Computed values

Formula	Case	Theory	Scissile Pt–C bond distance [Å]	Mayer bond order (MBO) of the Pt–C bond cleaved during the reaction	Scissile Si–Cl bond distance [Å]	Mayer bond order (MBO) of the Si–Cl bond cleaved during the reaction	Distance between the Pt and Cl atoms that become bonded in the reaction [Å]	MBO of the Pt–Cl bond that forms in the reaction
gas-phase Pt(CH₂CHCH₂)₂ + SiCl(CH₃)₃ ligand-exchange product complex before dissociation into Pt(CH₂CHCH₂)Cl and Si(CH₂CHCH₂)(CH₃)₃	2S+1 = 1	ωB97X-D3(BJ)	2.18	1.05	4.28	0.00	2.33	0.77